Zr-doped InGaZnO4 (R3m, 4% of Ga sites, 4.9×10²⁰ cm⁻³), crystalline, Ga and Zn in distinct layers, ordered neutral dopants, lattice constants fixed at pristine r2SCAN values, SOC neglected by LAK on r2SCAN geometries (remark: not checked against measurements) -> dopant scattering strength for electrons 0.80 eV from the band edge at scattering vector 0.50 Å⁻¹, as rms matrix element times cell volume 16 eV Å³
heavily doped β-Ga2O3 (C2/m) in which Cl occupies 1.11% of the O positions (N_Cl = 6.3×10²⁰ cm⁻³), periodic array of neutral dopants, site beside 3 Ga (1 of them tetrahedral), at the undoped r2SCAN lattice, no spin-orbit coupling by TASK on r2SCAN geometries (remark: not checked against measurements) -> dopant scattering strength for electrons 0.92 eV from the band edge at scattering vector 0.56 Å⁻¹, as rms matrix element times cell volume 42 eV Å³
SiGe (F-43m) with Bi on 1.56% of the Si sites (3.7×10²⁰ cm⁻³), ordered alloy, periodic array of neutral dopants, at the undoped r2SCAN lattice, no spin-orbit coupling by TASK on r2SCAN geometries (remark: not checked against measurements) -> dopant scattering strength for electrons 0.04 eV from the band edge at scattering vector 0.57 Å⁻¹, as rms matrix element times cell volume 80 eV Å³
4H-SiC (P63mc) with P on 1.56% of the C sites (7.6×10²⁰ cm⁻³), periodic array of neutral dopants, site beside 4 Si (hexagonal), at the undoped r2SCAN lattice, site symmetry 3m, no spin-orbit coupling by HSE06 on r2SCAN geometries (remark: not checked against measurements; another form is close in energy, and other methods may prefer it) -> dopant scattering strength for electrons 0.00 eV from the band edge at scattering vector 1.18 Å⁻¹, as rms matrix element times cell volume 91 eV Å³
Ti-doped ZnO (P63mc, 6.25% of Zn sites substituted, 2.6×10²¹ cm⁻³), periodically doped with neutral impurities, r2SCAN cell parameters from before doping, excluding SOC by LAK on r2SCAN geometries (remark: not checked against measurements; dopant states pin the Fermi level, so the carrier count is an estimate) -> dopant scattering strength for electrons 1.05 eV from the band edge at scattering vector 0.60 Å⁻¹, as rms matrix element times cell volume 20 eV Å³
SiGe (F-43m) with Sn replacing 3.12% of the Si atoms (7.3×10²⁰ cm⁻³), chemically ordered alloy, periodic neutral impurities, r2SCAN lattice of the undoped host, spin-orbit coupling neglected by r2SCAN (remark: not checked against measurements) -> dopant scattering strength for electrons 0.04 eV from the band edge at scattering vector 0.57 Å⁻¹, as rms matrix element times cell volume 21 eV Å³
4H-SiC (P63mc) with Sb on 2.78% of the C sites (1.3×10²¹ cm⁻³), periodic array of neutral dopants, site beside 4 Si (hexagonal), at the undoped r2SCAN lattice, site symmetry 3m, no spin-orbit coupling by HSE06 on r2SCAN geometries (remark: not checked against measurements; another form is close in energy, and other methods may prefer it) -> dopant scattering strength for electrons 0.40 eV from the band edge at scattering vector 0.79 Å⁻¹, as rms matrix element times cell volume 100 eV Å³
bromine-doped SnO2 (space group P42/mnm) with 3.12% of the oxygen substituted (1.7×10²¹ dopant atoms/cm³), periodic array of neutral dopants, at the undoped r2SCAN lattice, site symmetry m, no spin-orbit coupling by r2SCAN (remark: not checked against measurements; another form is close in energy, and other methods may prefer it) -> dopant scattering strength for electrons 1.90 eV from the band edge at scattering vector 0.82 Å⁻¹, as rms matrix element times cell volume 32 eV Å³
bulk SiGe (F-43m) in which Bi substitutes for 6.25% of the Ge (N_Bi = 1.5×10²¹ cm⁻³), chemically ordered alloy, periodic neutral impurities, r2SCAN lattice of the undoped host, spin-orbit coupling neglected by HSE06 on r2SCAN geometries (remark: not checked against measurements) -> dopant scattering strength for electrons 0.07 eV from the band edge at scattering vector 1.13 Å⁻¹, as rms matrix element times cell volume 120 eV Å³
tin-doped 3C-SiC (F-43m) with [Sn_C] = 7.6×10²⁰ cm⁻³ (1.56% of that sublattice), periodically doped with neutral impurities, r2SCAN cell parameters from before doping, excluding SOC by HSE06 on r2SCAN geometries (remark: not checked against measurements) -> dopant scattering strength for electrons 0.00 eV from the band edge at scattering vector 1.44 Å⁻¹, as rms matrix element times cell volume 92 eV Å³
3C-SiC (F-43m) with Sn on 3.7% of the Si sites (1.8×10²¹ cm⁻³), periodic array of neutral dopants, at the undoped r2SCAN lattice, no spin-orbit coupling by HSE06 on r2SCAN geometries (remark: not checked against measurements) -> dopant scattering strength for electrons 0.89 eV from the band edge at scattering vector 0.96 Å⁻¹, as rms matrix element times cell volume 4 eV Å³
Se-doped ZnO (P63mc, 6.25% of O sites substituted, 2.6×10²¹ cm⁻³), periodically doped with neutral impurities, r2SCAN cell parameters from before doping, excluding SOC by HSE06 on r2SCAN geometries (remark: not checked against measurements) -> dopant scattering strength for electrons 1.05 eV from the band edge at scattering vector 0.60 Å⁻¹, as rms matrix element times cell volume 52 eV Å³
monoclinic β-Ga2O3 (C2/m) with 8.33% of the Ga atoms replaced by Hf (3.2×10²¹ cm⁻³), periodically repeated neutral dopants, site with 6 O neighbors, r2SCAN lattice constants of the pristine host, no SOC by HSE06 on r2SCAN geometries (remark: not checked against measurements) -> dopant scattering strength for electrons 1.74 eV from the band edge at scattering vector 0.87 Å⁻¹, as rms matrix element times cell volume 19 eV Å³
ZnO:Al (P6₃mc) with [Al] = 5.9×10²⁰ cm⁻³ (1.39% of Zn sites), periodically doped with neutral impurities, r2SCAN cell parameters from before doping, excluding SOC by TASK on r2SCAN geometries (remark: not checked against measurements) -> dopant scattering strength for electrons 0.54 eV from the band edge at scattering vector 0.40 Å⁻¹, as rms matrix element times cell volume 50 eV Å³
SiGe (F-43m) with C replacing 3.7% of the Ge atoms (8.7×10²⁰ cm⁻³), chemically ordered alloy, periodic neutral impurities, r2SCAN lattice of the undoped host, spin-orbit coupling neglected by LAK on r2SCAN geometries (remark: not checked against measurements) -> dopant scattering strength for electrons 0.12 eV from the band edge at scattering vector 1.07 Å⁻¹, as rms matrix element times cell volume 44 eV Å³
diamond-cubic Ge (Fd-3m) with 3.12% of its atoms replaced by Sb (1.4×10²¹ cm⁻³), neutral dopants arranged periodically, fixed undoped r2SCAN cell, without spin-orbit interaction, Ec evaluated at L by LAK on r2SCAN geometries (remark: not checked against measurements) -> dopant scattering strength for electrons 0.03 eV from the band edge at scattering vector 1.11 Å⁻¹, as rms matrix element times cell volume 13 eV Å³
antimony-doped 4H-SiC (P6_3mc) containing 1.3×10²¹ cm⁻³ of substitutional Sb_Si (2.78% of that sublattice), r2SCAN cell dimensions of the dopant-free crystal, periodic neutral dopants, k site 4-fold coordinated by C, local point group 3m, spin-orbit effects excluded by LAK on r2SCAN geometries (remark: not checked against measurements; another form is close in energy, and other methods may prefer it) -> dopant scattering strength for electrons 0.40 eV from the band edge at scattering vector 0.79 Å⁻¹, as rms matrix element times cell volume 10 eV Å³
In2O3 (cubic, Ia-3) with a substitutional Lu content of 9.5×10²⁰/cm³ (3.12% of In lattice sites), neutral dopant in a periodic supercell, site coordinated by 6 O, undoped r2SCAN lattice parameters, site symmetry 2, without SOC by r2SCAN (remark: not checked against measurements; another form is close in energy, and other methods may prefer it) -> dopant scattering strength for electrons 1.21 eV from the band edge at scattering vector 0.62 Å⁻¹, as rms matrix element times cell volume 44 eV Å³
Cd-doped ZnO (P63mc, 2.78% of Zn sites substituted, 1.2×10²¹ cm⁻³), periodically doped with neutral impurities, r2SCAN cell parameters from before doping, excluding SOC by LAK on r2SCAN geometries (remark: not checked against measurements) -> dopant scattering strength for electrons 1.05 eV from the band edge at scattering vector 0.60 Å⁻¹, as rms matrix element times cell volume 42 eV Å³
heavily phosphorus-doped Si3Ge (P-4m2, doping concentration 1.9 × 10²⁰ cm⁻³, 1.56% of the Ge sublattice), chemically ordered alloy, periodic neutral impurities, r2SCAN lattice of the undoped host, spin-orbit coupling neglected by LAK on r2SCAN geometries (remark: not checked against measurements) -> dopant scattering strength for electrons 0.20 eV from the band edge at scattering vector 0.40 Å⁻¹, as rms matrix element times cell volume 41 eV Å³
monoclinic β-Ga2O3 (C2/m) with 4.17% of the Ga atoms replaced by Sn (1.6×10²¹ cm⁻³), neutral impurity under periodic boundary conditions, site surrounded by 6 O, site-symmetry group m (Cs), cell held at the undoped r2SCAN lattice, without spin-orbit coupling by LAK on r2SCAN geometries (remark: not checked against measurements) -> dopant scattering strength for electrons 1.21 eV from the band edge at scattering vector 0.67 Å⁻¹, as rms matrix element times cell volume 69 eV Å³
SiGe (F-43m) with N replacing 0.926% of the Si atoms (2.2×10²⁰ cm⁻³), chemically ordered alloy, periodic neutral impurities, r2SCAN lattice of the undoped host, spin-orbit coupling neglected by TASK on r2SCAN geometries (remark: not checked against measurements) -> dopant scattering strength for electrons 0.00 eV from the band edge at scattering vector 0.38 Å⁻¹, as rms matrix element times cell volume 110 eV Å³
Al-doped InGaZnO4 (R3m, 11.1% of Zn sites substituted, 1.4×10²¹ cm⁻³), crystalline, Ga and Zn in distinct layers, ordered neutral dopants, lattice constants fixed at pristine r2SCAN values, SOC neglected by LAK on r2SCAN geometries (remark: not checked against measurements) -> dopant scattering strength for electrons 1.51 eV from the band edge at scattering vector 0.73 Å⁻¹, as rms matrix element times cell volume 7 eV Å³
Sc-doped InGaZnO4 (R3m, 25% of Zn sites substituted, 3.1×10²¹ cm⁻³), crystalline, Ga and Zn in distinct layers, ordered neutral dopants, lattice constants fixed at pristine r2SCAN values, SOC neglected by r2SCAN (remark: not checked against measurements) -> dopant scattering strength for electrons 2.69 eV from the band edge at scattering vector 1.12 Å⁻¹, as rms matrix element times cell volume 13 eV Å³